Calculated properties

[RPBE on rescaled rev-vdW-DF2 geometries] Rh in place of one Ir atom 3.5 Å below the Si-terminated IrSi(011) surface, axes b < a < c (remark: the same calculation in rev-vdW-DF2 missed its lab check on pure metals): substitution energy of Rh for Ir relative to bulk Rh and bulk Ir = -0.33 eV
[r2SCAN ΔSCF on r2SCAN+rVV10 geometries] Si-terminated bare CoSi₂(111) surface (outermost trilayer Si-Co-Si), C atom (in C8H21N2Si; bonded to N and 3 C; C-N 1.48 Å, C-C 1.52 to 1.53 Å) of reacted SiH2(NHtBu)2 (split into C8H21N2Si (on Co and Si) and H (on Co and Si)), surface coverage 0.91 nm⁻² (remark: not checked against measurements; other products may be lower; the hole is probably overscreened in this small cell; a charge-transfer final state, so the main line may lie higher): core-level C 1s binding-energy shift (relative to C bonded to N and 3 C in gaseous SiH2(NHtBu)2, after adding the adsorbate-free surface's work function) = 0.00 eV
[optB88-vdW//rev-vdW-DF2] the reaction MoH2Cp2* → MoH2(Cp)* + (Cp)* on Mo(110) precovered with 10.3 CO per nm², 1.75 nm² cell (remark: the same calculation in rev-vdW-DF2 missed its lab check on clean surfaces' barriers; the saddle has no imaginary mode on a rigid slab; any barrier to entering the layer is left out): energy of the activated complex relative to the reactant in the gas phase = -1.25 eV
[optB86b-vdW on r2SCAN geometries] VN (#187), Fe on the N site (remark: not checked against measurements): solution energy of Fe relative to bulk Fe and N₂ = 7.81 eV
[HSE06 ΔSCF] HfO2/SiO2 on Si(001), Si atom (bonded to 3 O at 1.66 to 1.67 Å and 1 Hf at 3.08 Å; 1.4 Å from the defect's centre; 2.6 Å into the amorphous SiO2 from the Si/SiO2 interface at the channel's lower face) at an O vacancy (charge 0; 2.6 Å into the amorphous SiO2 from the SiO2/HfO2 interface nearest the channel's lower face) in a stack (remark: atoms' shifts narrowly missed their lab check; one small model of the interface; the frozen core made Si's shifts 12% too large in test molecules): Si 2p binding energy shift with respect to the same atom without the defect = -1.39 eV
[DFT-r2SCAN] rhombohedral BaTiO3 (R3m), Mg on Ba's site (remark: this charge state isn't settled): Bader charge on Mg for defect charge state q = +3 = 1.79 e
[rev-vdW-DF2] BH3 adsorbed on Ir(111) precovered with 1.9 hfac per nm², 1.61 nm² cell, hfac: hexafluoroacetylacetonate (remark: this method missed its lab check on clean surfaces): E_ads (negative if bound) = -2.71 eV
[DFT-r2SCAN] amorphous In-Ga-Zn-O (In:Ga:Zn = 1:1:2), O atom (bonded to 1 Ga and 3 Zn; 3.35 Å from the defect) at interstitial H (charge +1; as a hydroxyl; nearest metals Zn at 2.4 Å, Zn at 2.6 Å, Ga at 2.6 Å, In at 2.8 Å and Ga at 2.8 Å) (remark: not checked against measurements; a learned potential made the glass; without the cell's charged background, about 0.2 eV higher per unit of positive charge; with the core hole its sign may differ): initial-state O 1s core-level shift (CLS) from the mean O binding energy in the defect-free film = 0.40 eV, initial-state contribution to the O 1s binding energy shift, referenced to the same atom with no defect present = 0.12 eV
[PBEsol ΔSCF on r2SCAN+rVV10 geometries] fluorinated monoclinic HfO₂(001) with 7.6 × 10¹⁴ bridging F atoms/cm², O atom (bonded to C, and to Hf of the surface; one of 2 alike) of intact adsorbed Mo(CO)6, surface coverage 0.95 nm⁻² (remark: not checked against measurements; one of several forms of this termination; the surface is metastable, as it has a lower form): core-level O 1s binding-energy shift relative to O bonded to C in gaseous hexacarbonylmolybdenum = 0.04 eV
[r2SCAN+rVV10] bare a-Al₂O₃, surface O atom (bonded to 2 Al, and to W of the adsorbate; 0.1 Å above the adsorbate-free surface's top heavy atom) beside reacted WF6 (split into F5W (on Al and O) and F (on Al)), surface coverage 0.90 nm⁻² (remark: one small patch, and a learned potential made the glass; other products may be lower): smallest bonded O–Al distance = 1.77 angstrom, maximum O–Al bond length = 1.90 angstrom, distance from surface O to the bonded W atom of the adsorbate = 2.02 angstrom
[HSE06 on r2SCAN geometries] amorphous In-Ga-Zn-O (In:Ga:Zn = 3:1:1), Ga atom (bonded to 4 O; 3.73 Å from the defect) at interstitial H (charge +1; as a hydroxyl; nearest metals In at 2.5 Å, Ga at 2.6 Å, In at 2.7 Å, In at 2.7 Å and In at 2.7 Å) (remark: such values missed their lab check; a learned potential made the glass): NQCC C_Q for Ga-71 = 13.2 MHz
[LAK on r2SCAN geometries] crystalline Si₃Ge (P-4m2) with 3.8×10²⁰ cm⁻³ of Sb impurities at 1.04% Si-site occupancy, ordered alloy, periodic neutral dopants, site beside 2 Si and 2 Ge, undoped r2SCAN lattice, site symmetry mm2, no SOC (remark: not checked against measurements; another form is close in energy, and other methods may prefer it): separation above the conduction band edge of the valley at 0.33 of the way from Γ to Z, undoped host = 0.156 eV, variation with doping of E_c − E_CBM for the valley at 0.33 of the way from Γ to Z = 0.001 eV
[DFT-r2SCAN] melt-quenched amorphous InGaZnO₄ (quench rate 3 K/ps), O atom (bonded to 2 In and 1 Ga; 3.84 Å from the defect) at interstitial H (charge -1; as a hydroxyl; nearest metals Zn at 2.5 Å, In at 2.6 Å, In at 2.7 Å, In at 2.7 Å and In at 2.7 Å) (remark: such values missed their lab check; a learned potential made the glass; metals trap two of the electrons, and in HSE06 such forms are almost never as stable as charge +1; includes a lasting rearrangement of the glass): C_Q(¹⁷O) = 5.35 MHz, EFG tensor asymmetry = 0.09
[DFT-HSE06] sinoite (Si₂N₂O), Mn on the Si site, charge +1, spin 1, about C1 symmetry, nucleus: N with 1 Mn at 1.76 Å and 2 Si at 1.76 Å, 1.76 Å from the atom with the most spin, the higher in isotropic coupling's size of 2 such (remark: the sign means little, as η is near 1): C_Q(¹⁴N) = 1.75 MHz, asymmetry parameter of the electric-field-gradient (EFG) tensor = 0.92
[optB88-vdW//rev-vdW-DF2] scission of SiClN(CH₃)₂* into SiN(CH₃)₂* and Cl* on Si-terminated MnP-type RhSi(011) (cell axes ordered b < a < c) (remark: the same calculation in rev-vdW-DF2 missed its lab check): transition-state energy relative to the adsorbed reactant = 0.57 eV
[harmonic transition-state theory on r2SCAN+rVV10//rev-vdW-DF2] reaction Ru(dmbd)(CO)3* → Ru(CH3C(CH2)C(CH2)CH2)(CO)3* + H* on Al-terminated RuAl(100) precovered with 1.9 CH3CH(CH2)CH3 per nm², 1.61 nm² cell, dmbd: 2,3-dimethylbutadiene (remark: the same calculation in rev-vdW-DF2 missed its lab check on clean surfaces' barriers; any barrier to entering the layer is left out; DFT didn't follow the whole path; may be too fast, as any rise to the separated fragments isn't counted): log10 of the probability of reaction per impinging gas molecule at 300 °C, provided the layer does not block it = -4.9
[DFT-r2SCAN] amorphous In-Ga-Zn-O (In:Ga:Zn = 1:2:1), O atom (bonded to 1 Ga and 2 Zn; 3.97 Å from the defect) at an O vacancy holding one H (charge -1; as H on metal; the missing O was bonded to 1 In, 1 Ga and 1 Zn; nearest metals Ga at 1.6 Å, Zn at 1.7 Å, In at 2.5 Å, Zn at 3.2 Å and Ga at 3.2 Å) (remark: such values missed their lab check; a learned potential made the glass; metals trap two of the electrons, and in HSE06 such forms are almost never as stable as charge +1): C_Q(¹⁷O) = 5.21 MHz, EFG tensor asymmetry = 0.14
[optB88-vdW//rev-vdW-DF2] cleavage of CH₃CHCHNCH₃* into CH₃CCHNCH₃* and H* on the Al/Cu-terminated (101) surface of θ-phase CuAl₂ (remark: the same calculation in rev-vdW-DF2 missed its lab check): transition-state energy relative to the adsorbed reactant = 1.01 eV
[RPBE//rev-vdW-DF2] Me-amd adsorbed on Ru(10-15) precovered with 23.6 B per nm², 1.69 nm² cell, Me-amd: N,N'-dimethylacetamidinate (remark: the same calculation in rev-vdW-DF2 missed its lab check on clean surfaces; the search may have missed a lower arrangement of the layer; the clean surface's cell may differ in width): ΔE_ads relative to the clean surface (positive = weaker adsorption) = -1.01 eV
[ωB97M-V/C-PCM//B3LYP-D4] the aqueous cleavage of the Si-N bond of Si(OH)3-NHSiH3 (a cluster model of silicon nitride) by water, no further explicit waters, etchant at 1 mol/L, direct path with no adduct (remark: this method missed its lab check; ωB97M-V's Si-N barriers are far below those from measured etch rates): maximum Gibbs energy rise from the reactants or any minimum to a later transition state at 25 °C = 139.7 kJ/mol, log10 k (Eyring, per bond, k in s⁻¹, 25 °C, pure water) = -11.7
[DFT-r2SCAN] ordered Mg₀.₁₂₅Zn₀.₈₇₅Se (#216), As on the Mg site, alloy with ordered site occupancies: d_NN(As–Se) at q = +2 = 2.50 angstrom, arsenic displacement from the lattice site in the +2 charge state = 0.01 angstrom, d_NN(As–Se) at q = +1 = 2.56 angstrom, arsenic displacement from the lattice site in the +1 charge state = 0.06 angstrom, d_NN(As–Se) at q = 0 = 2.59 angstrom, arsenic displacement from the lattice site in the 0 charge state = 0.78 angstrom
[rev-vdW-DF2] Ti(CH₃NCH₂)(N(CH₃)₂)Cl₂ adsorbed on Si/Ti-terminated Ti₅Si₃(0001) (remark: the program warned about an electronic state; some starts fell apart, so it may be short-lived): adsorbate net charge from Bader charge analysis = -1.10 e, work function shift on adsorption at 1 adsorbate per 1.44 nm² = 0.04 eV, maximum harmonic vibrational wavenumber of the adsorbate = 3016 cm^-1
[r2SCAN on HSE06 geometries] 4H-SiC, pair made of vanadium on the Si site and C on the Si site, 4H polytype, charge 0, spin 1/2, on the quasi-cubic site of Si and the quasi-cubic site of Si, about C1 symmetry, nucleus: V with 4 C at 1.96 to 1.99 Å, part of the defect and with the most spin: spin density integrated over the atom's Voronoi cell = 0.970 electrons
[HISS] Si dangling bond (backed by one Ge, one O and one Si) near the interface of HfO₂/SiO₂ on Si₀.₅Ge₀.₅(001) strained to Si, 0.7 Å into the Si0.5Ge0.5 from interface 1, the upper (001) face of Si0.5Ge0.5 against SiO2, total charge +1, reaction: Si-H + H on an anion → bare Si + H2 (remark: one path at one site in one model; the same calculation in HSE06 missed its lab check): E_initial w.r.t. isolated dangling bond (q = 0) + H₂(g) + hole at the Si₀.₅Ge₀.₅ VB edge = -0.11 eV, relative TS energy (reference: neutral dangling bond alone + H₂ gas + hole at E_v of Si₀.₅Ge₀.₅) = 0.22 eV, final-state energy E_FS measured from the separated neutral dangling bond, gas-phase H₂ and hole at the top of the Si₀.₅Ge₀.₅ valence band = 0.00 eV
[CCSD(T)//ωB97X-D3(BJ)] gas-phase protonolysis SiH(CH₃)₂(N(CH₃)₂) + H₂ → SiH₂(CH₃)(N(CH₃)₂) + CH₄: enthalpy of reaction at 298 K = -10.7 kJ/mol
[B3LYP-D4/C-PCM] the intermediate in the aqueous cleavage of the Si-Si bond of Si(SiH3)(OH)2-SiH3 (a cluster model of silicon) by water, 1 further explicit water, in pure water, associative path; at this point: adduct: distance between the central Si and the leaving Si = 2.362 angstrom
[RPBE on rescaled r2SCAN geometries] HfSi₂ (#63), free-standing (010) slab, 3.89 nm thick,, [100] transport at 300 K, 26 atomic layers, two Si-terminated surfaces with an as-cut outer Si–Hf interlayer distance of 2.10 Å (remark: not checked against measurements): width-normalized ballistic conductance at ΔE_F = -0.2 eV = 17.6 G₀/nm, width-normalized ballistic conductance at ΔE_F = -0.1 eV = 17.8 G₀/nm, width-normalized ballistic conductance at ΔE_F = +0.1 eV = 19.3 G₀/nm, width-normalized ballistic conductance at ΔE_F = +0.2 eV = 21.8 G₀/nm
[rev-vdW-DF2] reaction HMe-amd* → Me-amd* + H* on Al-terminated NiAl(100), HMe-amd: N,N'-dimethylacetamidine, Me-amd: N,N'-dimethylacetamidinate: d_TS(N-H), breaking bond = 1.56 angstrom, abs(ν_imag) at the TS, rigid slab = 1315 cm^-1, net Bader charge of the adsorbate at the transition state = -2.40 e, change in forward activation energy on including zero-point energy = -0.25 eV
[HSE06 (partly with r2SCAN force constants) + T-matrix and Boltzmann transport] α-GaN, interstitial Zn atom, charge state 0, defect concentration 1×10²⁰ cm⁻³, orientational average (remark: the same calculation in r2SCAN missed its lab check): κ_lat at 300 K with defect-induced IFC changes alone (defect mass set to zero) = 117 W/m·K
[DD-RSH-CAM] Al₃YN₄ (#8), Pd on the Al site, ordered-alloy cell, site 2a, N coordination number 4, mean interatomic distance to these N atoms 1.95 Å (remark: less sure for a partly filled d or f shell): (2-/-) charge transition level above the VBM = 2.88 eV, (2-/-) charge transition level below the CBM = 1.38 eV, (3-/2-) charge transition level above the VBM = 3.88 eV, (3-/2-) charge transition level below the CBM = 0.38 eV
[HSE06 on r2SCAN+rVV10 geometries] yttrium and tantalum co-doped tetragonal-phase Hf₀.₅Zr₀.₅O₂ (P42/nmc), at 6.25% and 6.25% of cation sites, respectively, polar-phase (001) in-plane lattice, ε_∥ = 0%, this phase in its lowest-energy epitaxial orientation, single quasirandom Hf₁₄Zr₁₄Y₂Ta₂O₆₄ supercell (remark: the same calculation in r2SCAN+rVV10 missed its lab check): energy difference from the polar Pca2_1 film, E − E_film(Pca2_1) = 41.4 meV per formula unit
[r2SCAN+rVV10 with HSE06 band edges] ordered AlSb₀.₇₅As₀.₂₅ (#215), interstitial Co atom, alloy with ordered site occupancies (remark: a lower state may be missing): most positive stable charge = 1 e, minimum stable charge state = 0.00 e